DFT results

crystal  space group  case  theory  remark  result
an isolated pair of neutral Na and Ti atoms  -  lowest electronic state found, head-on collision, by centre-of-mass energy  scalar-relativistic CCSD(T)  not checked against measurements; less sure, as one determinant describes the pair poorly  minimum interatomic separation R_min in a collision at 1 eV 2.135 Å; minimum interatomic separation R_min in a collision at 3 eV 1.789 Å
a-HfO2 with a surface OH coverage of 6.7 per nm²  -  bis(cyclopentadienyl)dimethylhafnium adsorbed on a full inhibitor layer of acetic acid (bound by AcOH + OH* → C2H3O2* + H2O; 6.7 per nm²), 1.19 nm² cell, gas at 10 Pa  transition-state theory on ωB97M-V//r²SCAN+rVV10  not checked against measurements; one patch of a glass that a learned potential made; with estimated vibrations  log10(equilibrium coverage) of the molecularly adsorbed species at 250 °C, as a fraction of sites and with reactions neglected -5.7
gas-phase dissociative ionization e⁻ + Al(vinyl)2 → Al(vinyl) + C2H3⁺ + 2 e⁻  -  -  CCSD(T)//ωB97X-D3(BJ)  not checked against measurements  thermochemical threshold E_th(0 K) 10.83 eV
acetic acid adsorbed on bare monoclinic WO3(001)  -  coverage 0.92 per nm², intact  rev-vdW-DF2//r²SCAN+rVV10  -  ΔE_ads (negative means binding) -1.25 eV
gas-phase reaction TeI2 → TeI + I  -  -  PBE0-D3(BJ)  -  initial-state Te-I bond length for the ligand that is lost 2.681 Å; total Wiberg-Mayer bond index to the leaving ligand 0.99; relaxed force constant (1/compliance constant) of the scissile bond 165 N/m; Q_Bader(L), L = leaving ligand, reactant geometry -0.18 e; electronic dissociation energy to unrelaxed fragments 209 kJ/mol
Hf0.5Zr0.5O2:(In,Ta) in the polar Pca2₁ phase, on 3.12% and 3.12% of cation sites respectively  -  stress-free, one quasi-random Hf15Zr15InTaO64 cell  r²SCAN+rVV10  not checked against measurements  one third of the trace of the optical dielectric tensor 4.91
N vacancy in an a-Al2O3 stack contacted on both sides by TiN(001) electrodes  -  in the electrode's outer plane at interface 1, at a site bonded to 1 Al + 5 Ti, 8.6×10¹³ per cm²  LAK  one site in one model; only its sign was checked against measurements  change in electron barrier height, ΔΦ_B,n (positive = higher EWF) -0.03 eV
Rh  No. 225  under a constant hydrostatic pressure of 4 GPa, in shear on (111) along [11-2], other stresses relaxed, stress and strain counted from the hydrostatic state  r2SCAN meta-GGA  not checked against measurements  ideal shear strength τ_max (first peak of true stress vs. strain) 13.0 GPa; critical engineering shear strain at the stress peak 14 %
amorphous InGaZnO4 of low density (5.53 g/cm³)  -  O atom (bonded to 3 In and 1 Zn; to 2 In and 1 Zn without the defect; 3.91 Å from the defect) at an O vacancy (charge 0; the missing O was bonded to 3 In and 1 Ga; nearest metals In at 1.5 Å, Ga at 1.8 Å, In at 2.6 Å, In at 2.7 Å and Ga at 3.2 Å)  LAK on r²SCAN geometries  such values missed their lab check; a learned potential made the glass; includes a lasting rearrangement of the glass  nuclear quadrupole coupling constant C_Q of ¹⁷O -2.45 MHz
the reaction CHCHCHCHCH* + O* → CHCHCHCHC* + OH* on Ru(10-11)  -  -  harmonic transition-state theory on optB88-vdW//rev-vdW-DF2  the same calculation in rev-vdW-DF2 missed its lab check on barriers  log10(k_f/s⁻¹) at 200 °C, per site at unit coverages 0.9; log10(k_f/s⁻¹) at 300 °C, per site at unit coverages 3.0; log10(k_f/s⁻¹) at 400 °C, per site at unit coverages 4.6; lg(k_rev/s⁻¹) at 300 °C, site-normalised, unit coverages 2.4
Si2H6(ads) → SiH3SiH2(ads) + H(ads) on MoSi2(112) (tetragonal, Si termination, O precoverage 7.3 nm⁻²)  -  1.24 nm² cell  harmonic transition-state theory on rev-vdW-DF2  this method missed its lab check on clean surfaces' barriers; the layer has a lower arrangement that the search missed; the surface itself rearranges; counts from the reactant's rearranged layer; may include a further rebuilding of the surface; a lower path may have been missed; any barrier to entering the layer is left out  common logarithm of the reaction probability per surface collision from the gas phase at 300 °C, layer blocking not included -2.0
Sn at the Σ7 (321)[-111] symmetric tilt grain boundary in fcc Au  -  one solute atom per 0.95 nm²  RPBE  only its sign in r2SCAN was checked against measurements  change in ideal work of separation per segregant atom, Rice-Wang thermodynamic model, segregant remaining at its as-fractured site (negative if embrittling) -0.24 eV